DFT results

Formula  Symmetry  Functional  Calculated band gap Eg [eV]
tetragonal Ba2Pt4AgGe3  P-4m2, no. 115  DFT-r2SCAN  0.0